DFT results

When a pair of neutral Zn and Pd atoms in vacuum (lowest-lying state found, unrestricted orbitals) is calculated with scalar-relativistic r²SCAN, the number of unpaired electrons (nα − nβ) at r = 0.8 Å is 0.00, the number of unpaired electrons (nα − nβ) at r = 0.9 Å is 0.00, the number of unpaired electrons (nα − nβ) at r = 1 Å is 0.00, the number of unpaired electrons (nα − nβ) at r = 1.1 Å is 0.00, the number of unpaired electrons (nα − nβ) at r = 1.2 Å is 0.00 and the number of unpaired electrons (nα − nβ) at r = 1.3 Å is 0.00.
When a pair of neutral S and La atoms in vacuum (lowest-lying state found, unrestricted orbitals) is calculated with scalar-relativistic MP2 (remark: unlike r2SCAN's), the number of unpaired electrons (nα − nβ) at r = 1.1 Å is 1.
We ran scalar-relativistic ωB97M-V on a pair of neutral Ru and Pt atoms in vacuum (lowest-lying state found, unrestricted orbitals) (remark: unlike r2SCAN's) and found that its number of unpaired electrons (nα − nβ) at r = 0.45 Å is 0.00 and its number of unpaired electrons (nα − nβ) at r = 1.8 Å is 2.
When a pair of neutral Ta and Pt atoms in vacuum (lowest-lying state found, unrestricted orbitals) is calculated with scalar-relativistic r²SCAN (remark: spin-contaminated, so the true ground state's may differ), the number of unpaired electrons (nα − nβ) at r = 1.5 Å is 1, the number of unpaired electrons (nα − nβ) at r = 1.6 Å is 1, the number of unpaired electrons (nα − nβ) at r = 1.8 Å is 1 and the number of unpaired electrons (nα − nβ) at r = 2 Å is 1.
We ran scalar-relativistic MP2 on a pair of neutral Zr and Au atoms in vacuum (lowest-lying state found, unrestricted orbitals) (remark: unlike r2SCAN's) and found that its number of unpaired electrons (nα − nβ) at r = 1 Å is 1.
When a pair of neutral Cl and Ag atoms in vacuum (lowest-lying state found, unrestricted orbitals) is calculated with scalar-relativistic r²SCAN, the number of unpaired electrons (nα − nβ) at r = 0.6 Å is 0.00, the number of unpaired electrons (nα − nβ) at r = 0.7 Å is 0.00, the number of unpaired electrons (nα − nβ) at r = 0.8 Å is 0.00, the number of unpaired electrons (nα − nβ) at r = 0.9 Å is 0.00, the number of unpaired electrons (nα − nβ) at r = 1 Å is 0.00 and the number of unpaired electrons (nα − nβ) at r = 1.1 Å is 0.00.
When a pair of neutral K and La atoms in vacuum (lowest-lying state found, unrestricted orbitals) is calculated with scalar-relativistic r²SCAN (remark: spin-contaminated, so the true ground state's may differ), the number of unpaired electrons (nα − nβ) at r = 0.35 Å is 2, the number of unpaired electrons (nα − nβ) at r = 0.4 Å is 0.00, the number of unpaired electrons (nα − nβ) at r = 1.5 Å is 0.00, the number of unpaired electrons (nα − nβ) at r = 1.6 Å is 2, the number of unpaired electrons (nα − nβ) at r = 2.8 Å is 2 and the number of unpaired electrons (nα − nβ) at r = 3 Å is 2.
We ran scalar-relativistic r²SCAN on a pair of neutral Ar and Te atoms in vacuum (lowest-lying state found, unrestricted orbitals) and found that its number of unpaired electrons (nα − nβ) at r = 1.2 Å is 0.00, its number of unpaired electrons (nα − nβ) at r = 1.3 Å is 0.00, its number of unpaired electrons (nα − nβ) at r = 1.4 Å is 0.00, its number of unpaired electrons (nα − nβ) at r = 1.5 Å is 0.00, its number of unpaired electrons (nα − nβ) at r = 1.6 Å is 0.00 and its number of unpaired electrons (nα − nβ) at r = 1.8 Å is 0.00.
When a pair of neutral Cl and Nb atoms in vacuum (lowest-lying state found, unrestricted orbitals) is calculated with scalar-relativistic LDA (remark: unlike r2SCAN's), the number of unpaired electrons (nα − nβ) at r = 1.8 Å is 2.
When a pair of neutral B and Pb atoms in vacuum (lowest-lying state found, unrestricted orbitals) is calculated with scalar-relativistic MP2 (remark: unlike r2SCAN's), the number of unpaired electrons (nα − nβ) at r = 1.8 Å is 1.
We ran scalar-relativistic MP2 on an isolated pair of neutral Zr and Hg atoms (lowest electronic state found, spin-unrestricted) (remark: unlike r2SCAN's) and found that its number of unpaired electrons (nα − nβ) at r = 1 Å is 2 and its number of unpaired electrons (nα − nβ) at r = 2.8 Å is 2.
When a pair of neutral Ne and Zr atoms in vacuum (lowest-lying state found, unrestricted orbitals) is calculated with scalar-relativistic PBE0 (remark: unlike r2SCAN's), the number of unpaired electrons (nα − nβ) at r = 1.1 Å is 2, the number of unpaired electrons (nα − nβ) at r = 1.2 Å is 2, the number of unpaired electrons (nα − nβ) at r = 1.3 Å is 2, the number of unpaired electrons (nα − nβ) at r = 1.4 Å is 2, the number of unpaired electrons (nα − nβ) at r = 1.5 Å is 2 and the number of unpaired electrons (nα − nβ) at r = 2 Å is 2.
We ran scalar-relativistic r²SCAN on a pair of neutral V and Cu atoms in vacuum (lowest-lying state found, unrestricted orbitals) and found that its number of unpaired electrons (nα − nβ) at r = 0.5 Å is 2, its number of unpaired electrons (nα − nβ) at r = 0.6 Å is 4, its number of unpaired electrons (nα − nβ) at r = 0.7 Å is 4, its number of unpaired electrons (nα − nβ) at r = 0.8 Å is 4, its number of unpaired electrons (nα − nβ) at r = 0.9 Å is 4 and its number of unpaired electrons (nα − nβ) at r = 1 Å is 4.
We ran scalar-relativistic Hartree-Fock on a pair of neutral Ne and Sn atoms in vacuum (lowest-lying state found, unrestricted orbitals) (remark: unlike r2SCAN's) and found that its number of unpaired electrons (nα − nβ) at r = 0.4 Å is 2 and its number of unpaired electrons (nα − nβ) at r = 0.45 Å is 2.
When a pair of neutral V and Kr atoms in vacuum (lowest-lying state found, unrestricted orbitals) is calculated with scalar-relativistic r²SCAN, the number of unpaired electrons (nα − nβ) at r = 0.6 Å is 1, the number of unpaired electrons (nα − nβ) at r = 0.7 Å is 3, the number of unpaired electrons (nα − nβ) at r = 0.8 Å is 3, the number of unpaired electrons (nα − nβ) at r = 0.9 Å is 3, the number of unpaired electrons (nα − nβ) at r = 1 Å is 3 and the number of unpaired electrons (nα − nβ) at r = 1.1 Å is 5.
We ran scalar-relativistic PBE0 on an isolated pair of neutral Y and Bi atoms (lowest electronic state found, spin-unrestricted) (remark: unlike r2SCAN's) and found that its number of unpaired electrons (nα − nβ) at r = 0.4 Å is 4.
We ran scalar-relativistic r²SCAN on a pair of neutral V and Hg atoms in vacuum (lowest-lying state found, unrestricted orbitals) and found that its number of unpaired electrons (nα − nβ) at r = 0.3 Å is 1, its number of unpaired electrons (nα − nβ) at r = 0.35 Å is 1, its number of unpaired electrons (nα − nβ) at r = 0.4 Å is 3, its number of unpaired electrons (nα − nβ) at r = 0.45 Å is 3, its number of unpaired electrons (nα − nβ) at r = 0.5 Å is 3 and its number of unpaired electrons (nα − nβ) at r = 0.6 Å is 3.
We ran scalar-relativistic r²SCAN on a pair of neutral P and Au atoms in vacuum (lowest-lying state found, unrestricted orbitals) and found that its number of unpaired electrons (nα − nβ) at r = 2 Å is 2.
We ran scalar-relativistic MP2 on a pair of neutral Tc and Pb atoms in vacuum (lowest-lying state found, unrestricted orbitals) (remark: less sure, as one determinant describes the pair poorly; unlike r2SCAN's) and found that its number of unpaired electrons (nα − nβ) at r = 2 Å is 1.
We ran scalar-relativistic r²SCAN on an isolated pair of neutral Ne and Sc atoms (lowest electronic state found, spin-unrestricted) and found that its number of unpaired electrons (nα − nβ) at r = 1 Å is 1, its number of unpaired electrons (nα − nβ) at r = 1.1 Å is 1, its number of unpaired electrons (nα − nβ) at r = 1.2 Å is 1, its number of unpaired electrons (nα − nβ) at r = 1.3 Å is 1, its number of unpaired electrons (nα − nβ) at r = 1.4 Å is 1 and its number of unpaired electrons (nα − nβ) at r = 1.5 Å is 1.
When an isolated pair of neutral Ar and Cd atoms (lowest electronic state found, spin-unrestricted) is calculated with scalar-relativistic r²SCAN, the number of unpaired electrons (nα − nβ) at r = 0.8 Å is 0.00, the number of unpaired electrons (nα − nβ) at r = 0.9 Å is 0.00, the number of unpaired electrons (nα − nβ) at r = 1 Å is 0.00, the number of unpaired electrons (nα − nβ) at r = 1.1 Å is 0.00, the number of unpaired electrons (nα − nβ) at r = 1.2 Å is 0.00 and the number of unpaired electrons (nα − nβ) at r = 1.3 Å is 0.00.
We ran scalar-relativistic r²SCAN on an isolated pair of neutral Mo and Hg atoms (lowest electronic state found, spin-unrestricted) and found that its number of unpaired electrons (nα − nβ) at r = 0.4 Å is 4, its number of unpaired electrons (nα − nβ) at r = 0.45 Å is 4, its number of unpaired electrons (nα − nβ) at r = 0.5 Å is 2, its number of unpaired electrons (nα − nβ) at r = 0.6 Å is 2, its number of unpaired electrons (nα − nβ) at r = 0.7 Å is 2 and its number of unpaired electrons (nα − nβ) at r = 0.8 Å is 2.
When a pair of neutral H and Rh atoms in vacuum (lowest-lying state found, unrestricted orbitals) is calculated with scalar-relativistic r²SCAN, the number of unpaired electrons (nα − nβ) at r = 0.25 Å is 0.00, the number of unpaired electrons (nα − nβ) at r = 0.3 Å is 2, the number of unpaired electrons (nα − nβ) at r = 0.35 Å is 2, the number of unpaired electrons (nα − nβ) at r = 0.4 Å is 2, the number of unpaired electrons (nα − nβ) at r = 0.45 Å is 2 and the number of unpaired electrons (nα − nβ) at r = 0.5 Å is 2.
When a pair of neutral Te and Tl atoms in vacuum (lowest-lying state found, unrestricted orbitals) is calculated with scalar-relativistic r²SCAN (remark: spin-contaminated, so the true ground state's may differ), the number of unpaired electrons (nα − nβ) at r = 0.9 Å is 1.
We ran scalar-relativistic r²SCAN on an isolated pair of neutral Na and K atoms (lowest electronic state found, spin-unrestricted) and found that its number of unpaired electrons (nα − nβ) at r = 1 Å is 0.00, its number of unpaired electrons (nα − nβ) at r = 1.1 Å is 0.00, its number of unpaired electrons (nα − nβ) at r = 1.2 Å is 0.00, its number of unpaired electrons (nα − nβ) at r = 1.3 Å is 0.00, its number of unpaired electrons (nα − nβ) at r = 1.4 Å is 0.00 and its number of unpaired electrons (nα − nβ) at r = 1.5 Å is 0.00.
We ran scalar-relativistic LDA on a pair of neutral As and Pb atoms in vacuum (lowest-lying state found, unrestricted orbitals) (remark: unlike r2SCAN's) and found that its number of unpaired electrons (nα − nβ) at r = 0.4 Å is 3, its number of unpaired electrons (nα − nβ) at r = 0.5 Å is 1 and its number of unpaired electrons (nα − nβ) at r = 0.6 Å is 1.
We ran scalar-relativistic MP2 on an isolated pair of neutral V and Ge atoms (lowest electronic state found, spin-unrestricted) (remark: less sure, as one determinant describes the pair poorly; unlike r2SCAN's) and found that its number of unpaired electrons (nα − nβ) at r = 1.2 Å is 1, its number of unpaired electrons (nα − nβ) at r = 1.3 Å is 1 and its number of unpaired electrons (nα − nβ) at r = 2.2 Å is 1.
When an isolated pair of neutral In and Pb atoms (lowest electronic state found, spin-unrestricted) is calculated with scalar-relativistic r²SCAN, the number of unpaired electrons (nα − nβ) at r = 0.9 Å is 1, the number of unpaired electrons (nα − nβ) at r = 1 Å is 1, the number of unpaired electrons (nα − nβ) at r = 1.1 Å is 1, the number of unpaired electrons (nα − nβ) at r = 1.2 Å is 1, the number of unpaired electrons (nα − nβ) at r = 1.3 Å is 1 and the number of unpaired electrons (nα − nβ) at r = 1.4 Å is 1.
We ran scalar-relativistic MP2 on a pair of neutral Tc and La atoms in vacuum (lowest-lying state found, unrestricted orbitals) (remark: unlike r2SCAN's) and found that its number of unpaired electrons (nα − nβ) at r = 0.7 Å is 2 and its number of unpaired electrons (nα − nβ) at r = 0.9 Å is 2.
We ran scalar-relativistic r²SCAN on a pair of neutral Cl and Se atoms in vacuum (lowest-lying state found, unrestricted orbitals) and found that its number of unpaired electrons (nα − nβ) at r = 0.2 Å is 3, its number of unpaired electrons (nα − nβ) at r = 0.25 Å is 3, its number of unpaired electrons (nα − nβ) at r = 0.3 Å is 3, its number of unpaired electrons (nα − nβ) at r = 0.35 Å is 3, its number of unpaired electrons (nα − nβ) at r = 0.4 Å is 3 and its number of unpaired electrons (nα − nβ) at r = 0.45 Å is 3.
When a pair of neutral F and Ge atoms in vacuum (lowest-lying state found, unrestricted orbitals) is calculated with scalar-relativistic LDA (remark: unlike r2SCAN's), the number of unpaired electrons (nα − nβ) at r = 0.15 Å is 1.
When a pair of neutral Ru and Xe atoms in vacuum (lowest-lying state found, unrestricted orbitals) is calculated with scalar-relativistic MP2 (remark: less sure, as one determinant describes the pair poorly; unlike r2SCAN's), the number of unpaired electrons (nα − nβ) at r = 0.7 Å is 2.